First-principles data

1. amorphous In-Zn oxide (In:Zn = 1:3), 18 In atoms, defect-free, quenched sample 4: r2SCAN (remark: not checked against measurements; a learned potential made the glass) In 1s XPS binding energy shift from the all-In average (initial-state approximation, mean of the 9 sites coordinated to 5 O) 0.02 eV, In 1s XPS binding energy shift from the all-In average (initial-state approximation, mean of the 9 sites coordinated to 6 O) -0.02 eV